First-principles data

HSE06 ΔSCF on r2SCAN+rVV10 geometries run on HfO₂ (amorphous, 6.7 surface OH per nm²), surface O atom (bonded to 2 H and Hf; donating an H bond to O; 0.1 Å below the adsorbate-free surface's top heavy atom) beside reacted HCl (split into Cl (on Hf) and H (on O)), coverage 0.84 × 10¹⁴ cm⁻² (remark: its lab check passed, but had no case like this; one small patch, and a learned potential made the glass; other products may be lower) finished: core-level O 1s binding energy (from the vacuum level of the adsorbate-free surface, calibrated to one measured line) = 537.83 eV, core-level O 1s binding-energy shift (relative to the substrate's own line) = 3.48 eV